DFT results

a-Co77B23 by DFT (r2SCAN) (remark: a learned potential made the glass) → material density 8.30 g/cm³
a-Fe86P14 by DFT (r2SCAN) (remark: a learned potential made the glass; some cells are partly ordered) → material density 7.26 g/cm³
non-crystalline 64SiO2·36MgO by a learned potential → mass density ρm 2.459 g/cm³, atomic number density 73.825 atoms/nm³, mean cation co-ordination number 4.225
non-crystalline 37Al2O3·34.2HfO2·28.8SiO2 by r2SCAN+rVV10 (remark: a learned potential made the glass) → material density 4.764 g/cm³, Young's modulus 138.572 GPa, mean number of nearest neighbours around a cation 4.919, mean bond length ⟨d⟩ 1.881 Å, formation energy per atom -3.276 eV per atom
non-crystalline Ge6As10Te76Se8 by r2SCAN+rVV10 (remark: a learned potential made the glass) → material density 5.46 g/cm³
non-crystalline Ta50B22N28 by DFT (r2SCAN) (remark: a learned potential made the glass) → material density 13.147 g/cm³, average CN 9.247, mean bond length ⟨d⟩ 2.531 Å, formation energy per atom -0.641 eV per atom
amorphous Sb12In11Te77 by r2SCAN+rVV10 (remark: a learned potential made the glass) → material density 5.876 g/cm³, Young's modulus 20.909 GPa, average CN 2.725, mean bond length ⟨d⟩ 2.886 Å, formation energy per atom -0.041 eV per atom
non-crystalline Si11As31Se31S27 by r2SCAN+rVV10 (remark: a learned potential made the glass) → material density 3.52 g/cm³
non-crystalline 78HfO2·22La2O3 by r2SCAN+rVV10 (remark: a learned potential made the glass) → material density 8.170 g/cm³, Young's modulus 118.305 GPa, mean number of nearest neighbours around a cation 6.580, mean bond length ⟨d⟩ 2.257 Å, formation energy per atom -3.766 eV per atom
a-Ta51Ti49 by DFT (r2SCAN) (remark: a learned potential made the glass; some cells are partly ordered) → material density 10.8 g/cm³
a-W53Zr28Al14Cu5 by DFT (r2SCAN) (remark: a learned potential made the glass) → material density 12.044 g/cm³, average CN 12.407, mean bond length ⟨d⟩ 2.945 Å, formation energy per atom 0.164 eV per atom
non-crystalline Ga6Ge37As26S31 by r2SCAN+rVV10 (remark: a learned potential made the glass) → material density 4.21 g/cm³
non-crystalline In12Si20Te68 by r2SCAN+rVV10 (remark: a learned potential made the glass) → material density 4.96 g/cm³
non-crystalline Ge19Si15Se66 by a learned potential → mass density ρm 3.548 g/cm³, atomic number density 30.468 atoms/nm³, mean coordination number (MCN) 2.665
non-crystalline Ge18Te72Se10 by r2SCAN+rVV10 (remark: a learned potential made the glass) → material density 5.314 g/cm³, Young's modulus 18.940 GPa, average CN 2.492, mean bond length ⟨d⟩ 2.682 Å, formation energy per atom 0.048 eV per atom
non-crystalline As34Sb8Te58 by r2SCAN+rVV10 (remark: a learned potential made the glass) → material density 5.55 g/cm³
non-crystalline 81.8In2O3·18.2SiO2 by r2SCAN+rVV10 (remark: a learned potential made the glass) → material density 6.469 g/cm³, Young's modulus 102.355 GPa, mean number of nearest neighbours around a cation 5.446, mean bond length ⟨d⟩ 2.120 Å, formation energy per atom -1.914 eV per atom
non-crystalline Hf0.89Al0.11O0.912N0.688 by r2SCAN+rVV10 (remark: a learned potential made the glass) → material density 9.40 g/cm³
non-crystalline 50.8TiO2·36.2GeO2·13Nb2O5 by r2SCAN+rVV10 (remark: a learned potential made the glass) → material density 4.150 g/cm³, Young's modulus 86.086 GPa, mean number of nearest neighbours around a cation 5.078, mean bond length ⟨d⟩ 1.887 Å, formation energy per atom -2.677 eV per atom
amorphous Hf51Al29Ta20 oxide by r2SCAN+rVV10 (remark: a learned potential made the glass) → material density 7.51 g/cm³
non-crystalline Si0.66B0.21Ca0.13O1.373N0.261 by r2SCAN+rVV10 (remark: a learned potential made the glass) → material density 2.448 g/cm³, Young's modulus 74.691 GPa, mean number of nearest neighbours around a cation 4.026, mean bond length ⟨d⟩ 1.760 Å, formation energy per atom -2.599 eV per atom
non-crystalline 77.5HfO2·15.6Ga2O3·6.9ZrO2 by r2SCAN+rVV10 (remark: a learned potential made the glass) → material density 8.19 g/cm³
non-crystalline 57ZnO·22SiO2·21SnO2 by r2SCAN+rVV10 (remark: a learned potential made the glass) → material density 5.10 g/cm³
non-crystalline 55TiO2·45GeO2 by r2SCAN+rVV10 (remark: a learned potential made the glass) → material density 3.949 g/cm³, Young's modulus 87.652 GPa, mean number of nearest neighbours around a cation 4.860, mean bond length ⟨d⟩ 1.855 Å, formation energy per atom -2.566 eV per atom